Calculated properties

* Ca2La3Sn3 in P63/mcm: r²SCAN dNN(La–Sn) 3.22 Å, dNN(Ca–Sn) 3.42 Å
* Sr2Ru2Si2B in C2/m, no. 12: r²SCAN dNN(Ru–B) 1.95 Å, dNN(Ru–Si) 2.36 Å, dNN(Sr–B) 2.93 Å
* CuNi(SO4)2 in P21/c, no. 14: r²SCAN+U dNN(S–O) 1.46 Å, dNN(Cu–O) 1.91 Å, dNN(Ni–O) 2.01 Å
* Mg2Au4ZnAl in R-3m, no. 166: r²SCAN dNN(Au–Al) 2.73 Å, dNN(Mg–Au) 2.75 Å, dNN(Au–Zn) 2.80 Å
* SrMnF4 in I4/mcm, no. 140: r²SCAN+U dNN(Mn–F) 2.07 Å, dNN(Sr–F) 2.47 Å
* Na2EuP4O12 in P4/nbm, no. 125: r²SCAN dNN(P–O) 1.49 Å, dNN(Na–O) 2.32 Å, dNN(Eu–O) 2.57 Å
* SrYAl4 in F-43m, no. 216: r²SCAN closest Al–Al contact distance 2.83 Å, dNN(Y–Al) 3.33 Å, dNN(Sr–Al) 3.34 Å
* TaNi4Zn3 in P4/mmm: r²SCAN dNN(Ni–Zn) 2.47 Å, dNN(Ta–Ni) 2.67 Å
* K3Ac2PuS6 in C2/m: r²SCAN+rVV10 dNN(Pu–S) 2.84 Å, dNN(Ac–S) 2.99 Å, dNN(K–S) 3.20 Å
* Mg2RuSn in P63/mmc, no. 194: r²SCAN dNN(Ru–Sn) 2.62 Å, dNN(Mg–Ru) 2.82 Å
* Y2NiIr4P3 in P-4m2, no. 115: r²SCAN dNN(Ir–P) 2.25 Å, dNN(Ni–Ir) 2.38 Å, dNN(Y–Ir) 3.06 Å
* Y8CuSe7 in Fm-3m, no. 225: r²SCAN dNN(Y–Cu) 2.74 Å, dNN(Y–Se) 2.89 Å
* V4GaSnN2 in P-6m2, no. 187: r²SCAN dNN(V–N) 2.02 Å, dNN(V–Ga) 2.72 Å, dNN(V–Sn) 2.88 Å
* Y7Zn in P4/mmm, no. 123: r²SCAN dNN(Y–Zn) 3.09 Å, closest Y–Y contact distance 3.51 Å
* Ba2Pt6GaSi in R-3m: r²SCAN dNN(Pt–Si) 2.40 Å, dNN(Pt–Ga) 2.55 Å, dNN(Ba–Pt) 3.29 Å
* BaLaCr2O8 in C2, no. 5: r²SCAN+U dNN(Cr–O) 1.63 Å, dNN(La–O) 2.38 Å, dNN(Ba–O) 2.81 Å
* Ni5SiSe2 in I4/mmm: r²SCAN+rVV10 dNN(Ni–Se) 2.32 Å, closest Ni–Ni contact distance 2.43 Å, dNN(Ni–Si) 2.43 Å
* SrCaCuO3 in C2/m: r²SCAN+U dNN(Cu–O) 1.92 Å, dNN(Ca–O) 2.37 Å, dNN(Sr–O) 2.44 Å
* Pd5GaAs in P4/mmm, no. 123: r²SCAN dNN(Pd–As) 2.50 Å, dNN(Pd–Ga) 2.76 Å, closest Pd–Pd contact distance 2.76 Å
* RhCu2Sn4 in R-3m, no. 166: r²SCAN dNN(Rh–Cu) 2.60 Å, dNN(Cu–Sn) 2.65 Å, dNN(Rh–Sn) 2.71 Å
* SrCo2Si in R-3m, no. 166: r²SCAN dNN(Co–Si) 2.36 Å, dNN(Sr–Co) 2.90 Å
* Y2TaPt9 in P4/mmm: r²SCAN closest Pt–Pt contact distance 2.76 Å, dNN(Ta–Pt) 2.76 Å, dNN(Y–Pt) 2.87 Å
* Hf2GaBi3 in P-4m2: r²SCAN dNN(Ga–Bi) 2.86 Å, dNN(Hf–Bi) 3.05 Å, dNN(Hf–Ga) 3.05 Å
* CaZn6Ge2 in P4/mmm, no. 123: r²SCAN dNN(Zn–Ge) 2.55 Å, closest Zn–Zn contact distance 2.70 Å, dNN(Ca–Ge) 3.15 Å
* Cs2ThBr4Cl2 in C2/m, no. 12: r²SCAN+rVV10 dNN(Th–Cl) 2.66 Å, dNN(Th–Br) 2.84 Å, dNN(Cs–Cl) 3.67 Å
* K3PO3S in P21/m, no. 11: r²SCAN dNN(P–O) 1.53 Å, dNN(P–S) 2.10 Å, dNN(K–O) 2.59 Å
* C7H7NO3S in P-1, no. 2: r²SCAN+rVV10 dNN(C–H) 1.08 Å, dNN(O–N) 1.23 Å, closest C–C contact distance 1.38 Å, dNN(O–S) 1.50 Å
* KBaTaS4 in P21/m, no. 11: r²SCAN+rVV10 dNN(Ta–S) 2.26 Å, dNN(Ba–S) 3.15 Å, dNN(K–S) 3.22 Å
* SrMo2H8 in Cm, no. 8: r²SCAN dNN(Mo–H) 1.72 Å, dNN(Sr–H) 2.39 Å
* BaSr2Mg in P4mm: r²SCAN dNN(Sr–Mg) 3.62 Å, dNN(Ba–Mg) 3.78 Å, closest Sr–Sr contact distance 4.31 Å
* CrBr2·2H2O in C2/m: r²SCAN+U+rVV10 dNN(O–H) 0.98 Å, dNN(Cr–O) 2.02 Å, dNN(H–Br) 2.31 Å
* CuAsS in R-3m: r²SCAN+rVV10 dNN(Cu–S) 2.23 Å, closest As–As contact distance 2.50 Å